Simulation summary

Formula & System & Functional & Remark & Result \\
\hline
reaction AlCl* → Al* + Cl* on Al/Rh-terminated RhAl(110) precovered with 4.9 AlCl per nm² & surface cell area 1.01 nm² & RPBE//rev-vdW-DF2 & the barrier may be too high, as the path starts above the reactants' lowest state & activation barrier from the adsorbed reactant 1.84 eV; energy of the transition state less that on the clean surface, both relative to the gas 1.06 eV \\
H2* dissociation to 2 H* on Ru(10-15) + 2.4 Me-amd/nm² & 1.69 nm² cell, Me-amd: N,N'-dimethylacetamidinate & rev-vdW-DF2 & this method missed its lab check on clean surfaces' barriers; an adsorbed state may be short-lived; it may split as it lands & activation barrier from the adsorbed reactant 0.28 eV \\
CH2C(CH)O* → CH2C(C)O* + H* on Al/Ru-terminated RuAl(110) & - & RPBE//rev-vdW-DF2 & - & activation barrier from the adsorbed reactant 0.79 eV \\
Si2Cl6* dissociating to SiCl2SiCl3* + Cl* on Ni/Si-terminated NiSi(111) at 0.6 iPr-dad/nm² & 1.54 nm² cell, iPr-dad: 1,4-diisopropyl-1,4-diazabutadiene & r2SCAN+rVV10//rev-vdW-DF2 & the same calculation in rev-vdW-DF2 missed its lab check on clean surfaces' barriers & activation barrier from the adsorbed reactant 0.63 eV; energy of the transition state relative to the gas-phase reactant -0.06 eV \\
reaction iPr-amd* → CH3CH(CH3)NCCH3* + CH3CH(CH3)N* on Al/Cu-terminated η2-CuAl(001) (axes b < c < a) & iPr-amd: N,N'-diisopropylacetamidinate & r2SCAN+rVV10//rev-vdW-DF2 & the same calculation in rev-vdW-DF2 missed its lab check & activation barrier from the adsorbed reactant 1.31 eV \\
reaction AlH3(N(CH3)3)* → AlH2(N(CH3)3)* + H* on Al-terminated Al3Ta(110) precovered with 7.2 Cl per nm² & surface cell area 1.4 nm² & RPBE//rev-vdW-DF2 & the surface itself rearranges; an adsorbed state may be short-lived; the layer has a lower arrangement that the search missed; may include a further rebuilding of the surface & activation barrier from the adsorbed reactant 0.18 eV \\
reaction Hf(CH3O)(MeCp)2(CH3)* → Hf(CH3O)(MeCp)2(CH2)* + H* on Hf/N-terminated HfN(100) & - & optB88-vdW//rev-vdW-DF2 & the same calculation in rev-vdW-DF2 missed its lab check & activation barrier from the adsorbed reactant 1.07 eV; energy of the transition state relative to the gas-phase reactant -1.45 eV \\
the reaction Al(N(CH3)2)F2* → AlF2* + N(CH3)2* on Al-terminated NiAl(100) & - & r2SCAN+rVV10//rev-vdW-DF2 & the same calculation in rev-vdW-DF2 missed its lab check & activation barrier from the adsorbed reactant 1.00 eV; energy of the transition state relative to the gas-phase reactant -2.38 eV \\
the reaction RhCp(CO)2* → Rh(CO)2* + (Cp)* on Rh(111) precovered with 7.6 CO per nm² & 1.57 nm² cell & r2SCAN+rVV10//rev-vdW-DF2 & the same calculation in rev-vdW-DF2 missed its lab check on clean surfaces' barriers; DFT didn't follow the whole path; the slab's lower magnetic state isn't used & activation barrier from the adsorbed reactant 1.37 eV; energy of the transition state relative to the gas-phase reactant -2.04 eV \\
Si2H6* → SiH3SiH2* + H* step on CoSi2(111) with Si termination and 4.0 Cp per nm² preadsorbed & surface cell area 1.49 nm² & RPBE//rev-vdW-DF2 & the layer has a lower arrangement that the search missed; the reactant is unbound in this method, so this means little & activation barrier from the adsorbed reactant 1.85 eV \\
CH3CH2C* → CH3CHC* + H* on Si/Ti-terminated Ti5Si3(0001) & - & optB88-vdW//rev-vdW-DF2 & the same calculation in rev-vdW-DF2 missed its lab check; the program warned about an electronic state; the barrier may be too low, as DFT didn't follow the whole path & activation barrier from the adsorbed reactant 0.82 eV \\
the reaction SiFN(CH3)2* → N(CH3)2* + SiF* on Si/Ti-terminated C54-TiSi2(131) (axes a < b < c) & - & optB88-vdW//rev-vdW-DF2 & the same calculation in rev-vdW-DF2 missed its lab check & activation barrier from the adsorbed reactant 0.38 eV \\
elementary step CH3CH(CH3)NCCH3* → CH3C(CH3)NCCH3* + H* on the Al/Cu-terminated θ-CuAl2(101) surface & - & RPBE//rev-vdW-DF2 & - & activation barrier from the adsorbed reactant 1.50 eV \\
SiBr(CH3)2* → Si(CH3)2* + Br* on W(110) & - & RPBE//rev-vdW-DF2 & - & activation barrier from the adsorbed reactant 0.10 eV \\
CH3CH2OH* → CH3CHOH* + H* on Ir(111) already carrying 7.8 × 10¹⁴ Cl adatoms/cm² & surface cell area 1.03 nm² & RPBE//rev-vdW-DF2 & the layer rearranges into a higher form than its reference, and a lower one may exist; the search may have missed a lower arrangement of the layer; the barrier may be too low, as DFT didn't follow the whole path; the reactant is unbound in this method, so this means little; the top lies below the separated reactants or products & activation barrier from the adsorbed reactant 0.97 eV \\
reaction Ir(C2H4)2(Cp)* → Ir(C2H4)(Cp)* + C2H4* on Si-terminated IrSi(011) (axes b < a < c) & - & rev-vdW-DF2 & this method missed its lab check; the saddle has no imaginary mode on a rigid slab & activation barrier from the adsorbed reactant 0.81 eV; energy of the transition state relative to the gas-phase reactant -0.99 eV \\
reaction NiCl2* → NiCl* + Cl* on Ni-terminated δ-Ni2Si(100) (axes b < a < c) precovered with 5.7 Cl per nm² & surface cell area 1.05 nm² & RPBE//rev-vdW-DF2 & an adsorbed state may be short-lived; it may split as it lands; the saddle has no imaginary mode on a rigid slab & activation barrier from the adsorbed reactant 0.80 eV \\
dissociation of adsorbed Al(iPr-amd)Cl2 into adsorbed AlCl2 and adsorbed iPr-amd on Al-terminated Ni2Al3(10-11) & iPr-amd: N,N'-diisopropylacetamidinate & optB88-vdW//rev-vdW-DF2 & the same calculation in rev-vdW-DF2 missed its lab check & activation barrier from the adsorbed reactant 0.71 eV; energy of the transition state relative to the gas-phase reactant -1.19 eV \\
elementary step SiBr2* → SiBr* + Br* on the Si-terminated (10-12) surface of NbSi2 at a preadsorbed Si coverage of 15.6 nm⁻² & surface cell area 1.53 nm² & RPBE//rev-vdW-DF2 & the surface itself rearranges; an adsorbed state may be short-lived; the layer has a lower arrangement that the search missed; the layer is metastable & activation barrier from the adsorbed reactant 0.61 eV \\
the reaction CHNH* → HCN* + H* on Pt(111) & - & RPBE//rev-vdW-DF2 & - & activation barrier from the adsorbed reactant 1.40 eV \\
the reaction SiH2I2* → SiH2I* + I* on Mo(111) & - & r2SCAN+rVV10//rev-vdW-DF2 & the same calculation in rev-vdW-DF2 missed its lab check; it probably has a faster way to split; the saddle is mainly another motion than the bond's breaking; a reactant or product has no intact minimum; further bonds break past the saddle & activation barrier from the adsorbed reactant 0.01 eV; energy of the transition state relative to the gas-phase reactant -1.36 eV \\
the reaction Si3H8* → SiH3SiH2SiH2* + H* on Si-terminated Mo3Si(110) precovered with 8.9 Si per nm² & 1.35 nm² cell & r2SCAN+rVV10//rev-vdW-DF2 & the same calculation in rev-vdW-DF2 missed its lab check on clean surfaces' barriers & activation barrier from the adsorbed reactant 0.37 eV; reverse activation barrier from the separately adsorbed products 1.47 eV; energy of the transition state relative to the gas-phase reactant -0.17 eV \\
surface reaction SiF3N(CH3)2* → N(CH3)2* + SiF3* on tetragonal MoSi2(110) (Mo/Si termination) & - & r2SCAN+rVV10//rev-vdW-DF2 & the same calculation in rev-vdW-DF2 missed its lab check; DFT didn't follow the whole path & activation barrier from the adsorbed reactant 0.43 eV; energy of the transition state relative to the gas-phase reactant -0.42 eV \\
Ni(CO)4(ads) → Ni(CO)3(ads) + CO(ads) on the Si-terminated (111) surface of NiSi2 at a CO precoverage of 5.2 nm⁻² & surface cell area 1.15 nm² & optB88-vdW//rev-vdW-DF2 & the same calculation in rev-vdW-DF2 missed its lab check on clean surfaces' barriers; the surface itself rearranges & activation barrier from the adsorbed reactant 0.53 eV; energy of the transition state less that on the clean surface, both relative to the gas -0.17 eV \\